DFT results

Compound  System  observed  Method  Work function [eV]
α-B  (10-11) slab, 12.0 Å film  B (phase not stated): work function = 4.5 eV (photoelectric)  DFT-PBEsol  4.72